First-principles data

CaAuAs in P-62m by PET-OMAD => MLIP-predicted thermal pressure coefficient αK_T at 300 K 5.40 MPa/K
Sr2ZnH6 in Fm-3m by r2SCAN+rVV10 => formation enthalpy -0.45 eV/atom
(NO2)H3F4 in R3 by r2SCAN+D4 => average volume per atom 12.5 Å^3/atom
SrZn2Sn2 in I4/mmm, wavelength: 800, thickness: 10 by GGA-PBEsol => CIELAB chroma 5, solar-weighted absorptance of a planar surface 34 %, visible light transmittance of a film 10 nm thick 19 %, energy width of the hyperbolic regime 0.44 eV, difference in reflectivity between polarization directions at a wavelength of 800 nm 15 points
Ac(CN2)Cl in P2_1/m by r²SCAN => electronic dielectric constant 3.97, frequency of the lowest-lying optic mode at the zone centre 60 cm-1, frequency of the highest optical mode at the Γ point (LO–TO splitting included) 2175 cm-1
Rh2ZnIn in Fm-3m by r²SCAN => bulk resistivity at room temperature 3.6 μΩ-cm
CaRu2Si2 in I4/mmm by r2SCAN with the coupling to phonons => r2SCAN Sommerfeld coefficient 3.84 mJ/(mol K²)
YHSe in P-6m2 by HSE => computed band-gap energy 2.30 eV
Mo4O11Br2 in C2 by r2SCAN+rVV10 => static dielectric constant κ 11.3
Sr2Pd in R-3m by r²SCAN => computed band-gap energy 0.00 eV
RbLiPb2Te3 in R3m by HSE => computed band-gap energy 1.93 eV
Rb3CuI4 in I-43m, no spin by r2SCAN+rVV10 => computed band-gap energy 2.89 eV
Sr7Mg in P4/mmm by isotropic Eliashberg theory in PBEsol => superconducting critical temperature Tc from the isotropic Eliashberg equations 0.0 K
NaAlSn2P4 in I-4 by r²SCAN => formation enthalpy -0.24 eV/atom
Ca3InAs3 in Pnma by r²SCAN => formation enthalpy -1.19 eV/atom
Sr2SnSe3 in Pnma by r2SCAN+rVV10 => net magnetic moment μ 0.00 μB per atom
rubidium tetraborate (Rb2B4O7) in Fdd2 by r2SCAN+rVV10 => computed smallest direct gap 4.69 eV
Na3SrNiGe in P4/nmm by r2SCAN, from the optical spectrum => plasma frequency of the conduction electrons 3.46 eV
chromium sulfur bromide (CrSBr) in F-43m by HSE => computed smallest direct gap 2.44 eV [measured: CrSBr (Pmmn): band gap = 1.5 eV (approximate)]
Tl4HgBr6 in P4/mnc by r2SCAN+rVV10 => formation enthalpy -0.86 eV/atom
AuSi in Cmcm by r²SCAN => average volume per atom 17.9 Å^3/atom
Li2AuPS4 in P1 by r²SCAN => net magnetic moment μ 0.00 μB per atom
dolomite-type BaSn(BO3)2 by r2SCAN+rVV10 => frequency of the lowest-lying optic mode at the zone centre 94 cm-1, frequency of the highest optical mode at the Γ point (LO–TO splitting included) 1388 cm-1
BiI2Cl in C2/m by an optimally tuned hybrid (PBE-based) => tuned fraction of short-range exact exchange 36.8 %, spread of the Wannier function used for tuning 2.32 Å²
Sr2H3I in P-3m1 by G0W0@r2SCAN (with r2SCAN's spin-orbit coupling added) => computed minimum direct band gap (G0W0+SOC) 4.59 eV, computed direct QP gap minus fundamental QP gap (G_0W_0, SOC included) 0.50 eV
Hg3Ge2O5 in C2 by r2SCAN with independent particles and HSE06's gap => high-frequency dielectric constant ε∞ in the independent-particle approximation 5.79, polarization-dependent absorption edge shift 0.12 eV, photovoltaic efficiency limit for an absorber thickness of 500 nm 9.6 %, α(589 nm) 0.00 per μm
CaCo2Si2 in I4/mmm, wavelength: 633, thickness: 10 by PBEsol, from the optical spectrum => plasma frequency of the conduction electrons 4.08 eV
NiPd2Te6 in P-31m by r2SCAN+rVV10 => theoretical density 8.00 g cm⁻³, decomposition energy ΔEd (compound minus competing phases) 3 meV/atom, energy of cohesion 3.51 eV/atom, DOS at EF 0.45 per eV per atom
K2GeCl6 in P-3m1 by r2SCAN+rVV10 => net magnetic moment μ 0.00 μB per atom
Ba3Ga3Si2AsO14 in P321 by r²SCAN => net magnetic moment μ 0.00 μB per atom
Ti2O3(CNO)2 in P-1 by r2SCAN+rVV10 => lowest optical phonon frequency 84 cm-1, frequency of the highest optical mode at the Γ point (LO–TO splitting included) 2275 cm-1, total width of the hyperbolic bands 715 cm-1, lowest polar phonon frequency 84 cm-1
RbP4N7 in Pnma by r²SCAN => computed Kane energy EP of the lowest direct interband transition 0.01 eV